DFT results

At the r2SCAN+rVV10 level, BaMgTe2 [Pnma] shows a rms displacement at 298 K (Ba, a) of 0.125 Å, a rms displacement at 298 K (Ba, b) of 0.107 Å, a rms displacement at 298 K (Ba, c) of 0.126 Å, a rms displacement at 298 K (Mg, a) of 0.185 Å, a rms displacement at 298 K (Mg, b) of 0.123 Å and a rms displacement at 298 K (Mg, c) of 0.166 Å.
According to r²SCAN, Th3P4 [I-43d] has a highest phonon frequency of 307 cm-1, a mean phonon frequency of 181 cm-1, a Debye temperature of the mean phonon frequency of 347 K, a widest phonon gap of 66 cm-1, a zero point energy of 33.6 meV/atom and an isochoric specific heat at 298 K of 0.198 J/(g K).
According to r²SCAN, ZnSe [R3m] has an electronic permittivity of 6.34, an ionic permittivity of 3.00, a refractive index of 2.52, a birefringence of 0.011, a reflectance below the gap of 0.186 and an electronic polarisability of 6.96 Å³ per formula unit. Measurements on ZnSe (zincblende, F-43m) find an electronic permittivity of 6.1 and a refractive index of 2.43 (at 1400 nm, 300 K).
According to r2SCAN+rVV10, GePO3F [P2_1/c] (300 K) has a median free path (heat carriers) of 10 nm, a median speed (heat carriers) of 2.1 km/s and a median lifetime (heat carriers) of 5.0 ps.
At the HSE06 + SOC level, electrons in SnS2 [Fd-3m] shows a highest power factor over relaxation time (300 K) of 8.6 ×10¹⁰ W/(m K² s), a highest power factor over relaxation time (600 K) of 23 ×10¹⁰ W/(m K² s) and a highest power factor over relaxation time (900 K) of 41 ×10¹⁰ W/(m K² s).
At the r2SCAN+rVV10 level, Sr2Hf3S8 [C2/m] (300 K) shows a lattice thermal conductivity within one 100 nm grain (a) of 1.8 W/(m K), a lattice thermal conductivity within one 100 nm grain (b) of 2.0 W/(m K) and a lattice thermal conductivity within one 100 nm grain (c) of 2.5 W/(m K).
At the r²SCAN level, AgRhGeS4 [Imma] shows a rms displacement at 298 K (Ge, a) of 0.081 Å, a rms displacement at 298 K (Ge, b) of 0.092 Å, a rms displacement at 298 K (Ge, c) of 0.075 Å, a rms displacement at 298 K (S, a) of 0.080 Å, a rms displacement at 298 K (S, b) of 0.078 Å and a rms displacement at 298 K (S, c) of 0.077 Å.
At the r2SCAN+rVV10 level, CsMnAs [P4/nmm] (at 300 K) shows a frequency below which heat is carried (50%) of 43 cm-1 and a frequency below which heat is carried (90%) of 109 cm-1.
According to HSE06 + SOC, holes in BiBO3 [P2_1/c] has a Seebeck coefficient at 600 K (doping 1e+18 per cm³) of 608 μV/K, a Seebeck coefficient at 600 K (doping 1e+19 per cm³) of 411 μV/K, a Seebeck coefficient at 600 K (doping 1e+20 per cm³) of 222 μV/K and a Seebeck coefficient at 600 K (doping 1e+21 per cm³) of 88 μV/K.
At the r²SCAN level, La3V2N6 [I4/mmm] shows a plasma energy of 2.6 eV, a root mean square Fermi speed of 0.33 ×10⁶ m/s, a coupling weighted logarithmic mean phonon energy of 29 meV, a coupling weighted root mean square phonon energy of 40 meV, a lambda times mean square phonon energy of 810 meV² and a phonon energy below which half of lambda lies of 32 meV.
According to r²SCAN, Y2IrO6 [P2_1/c] has a rms displacement at 298 K (O, a) of 0.088 Å, a rms displacement at 298 K (O, b) of 0.086 Å and a rms displacement at 298 K (O, c) of 0.092 Å.
At the HSE06 + SOC level, electrons in SbSeS5 [P1] shows a Seebeck coefficient at 600 K (doping 1e+18 per cm³) of -617 μV/K, a Seebeck coefficient at 600 K (doping 1e+19 per cm³) of -418 μV/K, a Seebeck coefficient at 600 K (doping 1e+20 per cm³) of -222 μV/K and a Seebeck coefficient at 600 K (doping 1e+21 per cm³) of -44 μV/K.
According to r2SCAN+rVV10, Sr3Ca5Te8 [R-3m] (at 600 K) has a lattice thermal conductivity of 2.8 W/(m K), an isotopically pure lattice thermal conductivity of 2.8 W/(m K), a lattice thermal conductivity in 100 nm grains of 2.1 W/(m K), a lattice thermal diffusivity of 2.3 mm²/s, an isochoric heat capacity of 1.22 MJ/(m³ K) and a heat capacity weighted anharmonic linewidth percent of frequency of 3.3.
At the r²SCAN level, Tb2Pd2In [P4/mbm] shows a phonon energy below which half of the resistivity at 77 K lies of 9.5 meV.
At the r2SCAN + SOC level, electrons in Mg3TiO2(BO3)2 [Pmc2_1] (remark: The electrons are so heavy that they may hop rather than move in bands, which the calculation assumes) shows a Seebeck coefficient at 600 K (doping 1e+18 per cm³) of -754 μV/K, a Seebeck coefficient at 600 K (doping 1e+19 per cm³) of -555 μV/K, a Seebeck coefficient at 600 K (doping 1e+20 per cm³) of -357 μV/K and a Seebeck coefficient at 600 K (doping 1e+21 per cm³) of -156 μV/K.
According to r2SCAN + SOC, holes in half-Heusler TiIrSb [F-43m] (remark: The undoped crystal's own electrons and holes change the coefficient by 10 μV/K or more up to 10¹⁹ per cm³ at 900 K, and the second set's often at heavier doping and lower temperature too. Those values hang on the gap, and on giving electrons and holes the same relaxation time. HSE06 gives these bands a gap of 1.59 eV) has a Seebeck coefficient at 300 K (doping 1e+18 per cm³) of 562 μV/K, a Seebeck coefficient at 300 K (doping 1e+19 per cm³) of 365 μV/K, a Seebeck coefficient at 300 K (doping 1e+20 per cm³) of 181 μV/K and a Seebeck coefficient at 300 K (doping 1e+21 per cm³) of 65 μV/K.